Calculated properties

Calculations on the reaction Hf(MeCp)2Me(OMe) → Hf(MeCp)2(OMe)* + Me* (Hf(MeCp)2Me(OMe) = methoxo(methyl)bis(methylcyclopentadienyl)hafnium) at a full inhibitor layer of aniline (bound by aniline → C6H6N* + ½ H2; 2.7 per nm²) on pristine W(110) (supercell area of 1.48 nm²) with optB88-vdW//r²SCAN+rVV10 (remark: not checked against measurements; from a constrained structure, not a true saddle; its electronic state is in doubt) yield a transition-state level, with the zero of energy at the separated reactants of 2.10 eV, an activation barrier from the adsorbed state of 3.28 eV and an E_TS(inhibited) − E_TS(uninhibited), each at its best site of 4.51 eV.
Calculations on the reaction [C8H17O3P]H* + Hf(NMe2)4 → [C8H17O3P]Hf(NMe2)3* + HNMe2 (Hf(NMe2)4 = tetrakis(dimethylamido)hafnium) at a full inhibitor layer of octylphosphonic acid (bound by OctPO3H2 + OH* → PC8H18O3* + H2O; 4.1 per nm²) on a-SiO2 with an OH site density of 4.1 sites/nm² (supercell area of 1.45 nm²) with r²SCAN+rVV10 (remark: not checked against measurements; one patch of a glass that a learned potential made; the slab has a lower form) yield a transition-state level, with the zero of energy at the separated reactants of 1.02 eV and an activation barrier from the adsorbed state of 1.82 eV.
With optB88-vdW//r²SCAN+rVV10, we obtain for the reaction MoO(OH)(acac)2* + H2 → MoHO(acac)2* + H2O on AlN(0001), with NH2 on three in four of the top Al atoms and NH3 on the rest, carrying the product of N-H* + MoO2(acac)2 → N-MoO(OH)(acac)2* (supercell area of 1.00 nm²) (remark: not checked against measurements; the polar slab has an unscreened field; the precursor's own reaction is doubtful; the reference surface relaxed to a lower form) a transition-state level, with the zero of energy at the separated reactants of 1.69 eV, an energy of the adsorbed products relative to the separated reactants of 0.23 eV, a net reaction energy with reactants and products at infinite separation of 0.86 eV and an energy required to desorb the gaseous product of 0.63 eV.
With r²SCAN+rVV10, we obtain for the reaction [C8H17O3P]* + HfCl4 → Cl* + [C8H17O3P]HfCl3* at a full inhibitor layer of octylphosphonic acid (bound by OctPO3H2 + OH* → PC8H17O3* + H* + H2O; 5.0 per nm²) on a-HfO2 with an OH site density of 6.7 sites/nm² (supercell area of 1.19 nm²) (remark: not checked against measurements; one patch of a glass that a learned potential made; the reference layer relaxed to a lower form; the top may be a constrained point on the way into the layer) a transition-state level, with the zero of energy at the separated reactants of 1.33 eV and an activation barrier from the adsorbed state of 1.69 eV.
Calculations on the reaction [C9H22NO3Si]* + Ru(tmm)(CO)3 → [C9H22NO3Si]Ru(tmm)(CO)2* + CO (Ru(tmm)(CO)3 = tricarbonyl(trimethylenemethane)ruthenium) at a full inhibitor layer of (3-aminopropyl)triethoxysilane (bound by APTES → SiC9H22NO3* + ½ H2; 1.3 per nm²) on bare Ru(0001) (1.57 nm² cell) with rev-vdW-DF2//r²SCAN+rVV10 (remark: not checked against measurements; from a constrained structure, not a true saddle) yield a transition-state level, with the zero of energy at the separated reactants of 1.92 eV and an activation barrier from the adsorbed state of 2.40 eV.
With r²SCAN+rVV10, we obtain for the reaction [C4H7O2]* + HfCl4 → Cl* + [C4H7O2]HfCl3* at a full inhibitor layer of butanoic acid (bound by nPrCOOH → C4H7O2* + ½ H2; 6.1 per nm²), less one molecule per cell, on pristine Cu(111) (supercell area of 1.48 nm²) (remark: not checked against measurements; the top may be a constrained point on the way into the layer) a transition-state level, with the zero of energy at the separated reactants of 0.31 eV.
With r²SCAN+rVV10, we obtain for the reaction [C4H10O3P]* + Ru(tmm)(CO)3 → [C4H10O3P]Ru(tmm)(CO)2* + CO (Ru(tmm)(CO)3 = tricarbonyl(trimethylenemethane)ruthenium) at a full inhibitor layer of butylphosphonic acid (bound by BuPO3H2 → PC4H10O3* + ½ H2; 4.8 per nm²), less one molecule per cell, on bare Pt(111) (1.67 nm² cell) (remark: not checked against measurements; from a constrained structure, not a true saddle; the reference layer relaxed to a lower form) a transition-state level, with the zero of energy at the separated reactants of 1.21 eV and an activation barrier from the adsorbed state of 1.98 eV.
Calculations on the reaction [C6H6N]* + Ru(EtCp)2 → EtCp* + [C6H6N]Ru(EtCp) (Ru(EtCp)2 = bis(ethylcyclopentadienyl)ruthenium) at a full inhibitor layer of aniline (bound by aniline + OH* → C6H6N* + H2O; 3.3 per nm²), less one molecule per cell, on hydroxylated h-La2O3(0001) with 10.0 OH nm⁻² (supercell area of 1.20 nm²) with r²SCAN+rVV10 (remark: not checked against measurements; from a constrained structure, not a true saddle; the constraint may raise the top; the slab has a lower form; the surface has many forms, and lower ones may exist; the true top may be higher) yield a transition-state level, with the zero of energy at the separated reactants of 3.35 eV and an activation barrier from the adsorbed state of 4.30 eV.
With rev-vdW-DF2//r²SCAN+rVV10, we obtain for the reaction [C2H5O]* + HfCl4 → Cl* + [C2H5O]HfCl3 at a full inhibitor layer of ethanol (bound by EtOH → C2H5O* + ½ H2; 7.8 per nm²), less one molecule per cell, on bare cubic TaN(100), distorted (1.54 nm² cell) (remark: not checked against measurements; a higher saddle may lie on the way; an unconfirmed saddle; its electronic state is in doubt; the ideal slab's distortion is peculiar to this cell) a transition-state level, with the zero of energy at the separated reactants of 2.24 eV and an activation barrier from the adsorbed state of 2.57 eV.
Calculations on the reaction [C2H3O2]* + RuCpEt(CO)2 → [C2H3O2]Ru(C5H5)Et(CO)* + CO (RuCpEt(CO)2 = dicarbonyl(cyclopentadienyl)(ethyl)ruthenium) at a full inhibitor layer of acetic acid (bound by AcOH → C2H3O2* + ½ H2; 5.6 per nm²), less one molecule per cell, on pristine (100) surface of TiN (supercell area of 1.78 nm²) with rev-vdW-DF2//r²SCAN+rVV10 (remark: not checked against measurements; from a constrained structure, not a true saddle) yield a transition-state level, with the zero of energy at the separated reactants of 2.65 eV and an activation barrier from the adsorbed state of 3.68 eV.
Calculations on the reaction N-H* + Ru(EtCp)2 → N-Ru(EtCp)* + EtCpH (Ru(EtCp)2 = bis(ethylcyclopentadienyl)ruthenium) at a full inhibitor layer of (3-aminopropyl)triethoxysilane (bound by APTES → SiC9H22NO3* + H*; 1.7 per nm²), less one molecule per cell, on amorphous Si3N4 with 4.3 NH2 and 4.3 NH per nm² (1.16 nm² cell) with rev-vdW-DF2//r²SCAN+rVV10 (remark: not checked against measurements; an unconfirmed saddle; its edge-sharing tetrahedra may be unusually reactive; one patch of a glass that a learned potential made; the slab has a lower form) yield a transition-state level, with the zero of energy at the separated reactants of 1.40 eV, an activation barrier from the adsorbed state of 2.47 eV and an E_TS(inhibited) − E_TS(uninhibited), each at its best site of -0.22 eV.
Calculations on the reaction Al(iBu)3 → Al(iBu)2* + iBu* (Al(iBu)3 = triisobutylaluminium) at a full inhibitor layer of (dimethylamino)trimethylsilane (bound by SiMe3(NMe2) → SiC5H14N* + ½ H2; 2.0 per nm²), less one molecule per cell, on bare Mo(110) (1.54 nm² cell) with r²SCAN+rVV10 (remark: not checked against measurements) yield a transition-state level, with the zero of energy at the separated reactants of -2.12 eV, an activation barrier from the adsorbed state of 0.13 eV, an E_TS(inhibited) − E_TS(uninhibited), each at its best site of 0.80 eV and an energy of the adsorbed products relative to the separated reactants of -2.70 eV.
Calculations on the reaction O-H* + HfCl4 → O-HfCl3* + HCl at a full inhibitor layer of acetic acid (bound by AcOH + OH* → C2H3O2* + H2O; 4.5 per nm²), less one molecule per cell, on hydroxylated m-ZrO2(-111) with 4.5 bridging OH/nm² (supercell area of 1.33 nm²) with optB88-vdW//r²SCAN+rVV10 (remark: not checked against measurements) yield a transition-state level, with the zero of energy at the separated reactants of -1.50 eV, an activation barrier from the adsorbed state of 0.66 eV, an E_TS(inhibited) − E_TS(uninhibited), each at its best site of 0.61 eV, an energy of the adsorbed products relative to the separated reactants of -1.63 eV and a net reaction energy with reactants and products at infinite separation of -0.97 eV.
With r²SCAN+rVV10, we obtain for the reaction Ru(chd)(CO)3 → Ru(chd)(CO)2* + CO* (Ru(chd)(CO)3 = tricarbonyl(1,3-cyclohexadiene)ruthenium) on amorphous-like RuO2 layer on Ru(0001) with 3.8 surface OH per nm² (modelling Ru's native oxide) (supercell area of 1.57 nm²) (remark: this method missed its lab check on barriers; one patch of a glass that a learned potential made) a transition-state level, with the zero of energy at the separated reactants of -0.20 eV.
With HSE06-D3(BJ)//r²SCAN+rVV10, we obtain for the reaction Si-H* + MoCl5 → Si-Cl* + MoHCl4 at a full inhibitor layer of (dimethylamino)trimethylsilane (bound by SiMe3(NMe2) + H* → SiC3H9* + C2H7N; 3.4 per nm²) on Si(100)-(2×1) surface with one OH and one H per dimer and all OH groups aligned on one side of the row (supercell area of 1.18 nm²) (remark: not checked against measurements; from a constrained structure, not a true saddle) a transition-state level, with the zero of energy at the separated reactants of 2.91 eV and an E_TS(inhibited) − E_TS(uninhibited), each at its best site of 3.44 eV.
Calculations on the reaction Ge-H* + MoOCl4 → Ge-Cl* + MoHOCl3 on Si0.5Ge0.5(100) with Si–Ge dimers each carrying OH on the Si and H on the Ge, the OH alternating sides along the row (supercell area of 1.22 nm²) with HSE06-D3(BJ)//r²SCAN+rVV10 (remark: r2SCAN+rVV10 missed its lab check on barriers; one random arrangement of the alloy) yield a transition-state level, with the zero of energy at the separated reactants of -0.85 eV.
Calculations on the reaction O-H* + MoO2Cl2 → O-MoO2Cl* + HCl at a full inhibitor layer of butylphosphonic acid (bound by BuPO3H2 → PC4H10O3* + H*; 2.8 per nm²) on Co native oxide surface model: wurtzite CoO(0001), 5.7 OH/nm², all bridging (supercell area of 1.40 nm²) with r²SCAN+rVV10 (remark: not checked against measurements; an unconfirmed saddle; its electronic state is in doubt) yield a transition-state level, with the zero of energy at the separated reactants of -0.31 eV, an activation barrier from the adsorbed state of 0.83 eV and an E_TS(inhibited) − E_TS(uninhibited), each at its best site of 1.33 eV.
With optB88-vdW//r²SCAN+rVV10, we obtain for the reaction Ru(tmm)(CO)3 → Ru(tmm)(CO)2* + CO* (Ru(tmm)(CO)3 = tricarbonyl(trimethylenemethane)ruthenium) at a full inhibitor layer of butanethiol (bound by BuSH → C4H9S* + H*; 2.5 per nm²) on pristine (100) surface of TiC (supercell area of 1.21 nm²) (remark: not checked against measurements; an unconfirmed saddle) a transition-state level, with the zero of energy at the separated reactants of -0.06 eV, an activation barrier from the adsorbed state of 0.75 eV and an E_TS(inhibited) − E_TS(uninhibited), each at its best site of 0.40 eV.
Calculations on the reaction O-[C3H9Si]* + InCp → O-In* + [C3H9Si]C5H5 (InCp = (cyclopentadienyl)indium) at a full inhibitor layer of (dimethylamino)trimethylsilane (bound by SiMe3(NMe2) + H* → SiC3H9* + C2H7N; 2.7 per nm²) on a-Al2O3 with an OH site density of 7.2 sites/nm² (supercell area of 1.11 nm²) with optB88-vdW//r²SCAN+rVV10 (remark: not checked against measurements; an unconfirmed saddle; one patch of a glass that a learned potential made; the slab has a lower form) yield a transition-state level, with the zero of energy at the separated reactants of 1.69 eV and an activation barrier from the adsorbed state of 2.42 eV.
With r²SCAN+rVV10, we obtain for the reaction [C6H5N]H* + Hf(NMe2)4 → [C6H5N]Hf(NMe2)3* + HNMe2 (Hf(NMe2)4 = tetrakis(dimethylamido)hafnium) at a full inhibitor layer of aniline (bound by aniline → C6H6N* + ½ H2; 3.0 per nm²) on bare Rh(111) (0.99 nm² cell) (remark: not checked against measurements; r2SCAN+rVV10's magnetism here may be an artefact) a transition-state level, with the zero of energy at the separated reactants of -0.25 eV, an activation barrier from the adsorbed state of 0.86 eV, an energy of the adsorbed products relative to the separated reactants of -1.01 eV and a net reaction energy with reactants and products at infinite separation of -0.29 eV.
With optB88-vdW//r²SCAN+rVV10, we obtain for the reaction Ru(dmbd)(CO)2* + H2 → RuH(dmbd)(CO)2* + H* (with that H on an atom that held the fragment) on amorphous MoO3 with 4.1 OH per nm² (a model of molybdenum's native oxide), carrying the product of Ru(dmbd)(CO)3 → Ru(dmbd)(CO)2* + CO (supercell area of 1.46 nm²) (remark: not checked against measurements; a structure isn't fully relaxed; from a constrained structure, not a true saddle; its electronic state is in doubt; one patch of a glass that a learned potential made; the precursor's own reaction is doubtful; the reference surface relaxed to a lower form) a transition-state level, with the zero of energy at the separated reactants of 0.72 eV.
Calculations on the reaction MoO2Cl2 → MoOCl2* + O* at a full inhibitor layer of butanethiol (bound by BuSH → C4H9S* + H*; 4.4 per nm²), less one molecule per cell, on NiSi(010) without adsorbates, in the Pnma convention that takes b as the shortest axis (supercell area of 1.13 nm²) with rev-vdW-DF2//r²SCAN+rVV10 (remark: not checked against measurements; from a constrained structure, not a true saddle; the reference layer relaxed to a lower form; the slab has a lower form; the top may be a constrained point on the way into the layer) yield a transition-state level, with the zero of energy at the separated reactants of -0.17 eV and an E_TS(inhibited) − E_TS(uninhibited), each at its best site of 1.47 eV.